Calculated properties

Formula & Method & Remark & Reaction energy (each species adsorbed separately) [eV] \\
\hline
Ru(C2H5)Cl3* → RuCl3* + C2H5* on Ru(0001) & RPBE//rev-vdW-DF2 & this method puts whole depositions too far uphill & 0.29 \\
the reaction MoO(C2H5)F3* → MoO(C2H4)F3* + H* on Mo(110) & RPBE//rev-vdW-DF2 & this method puts whole depositions too far uphill & -0.42 \\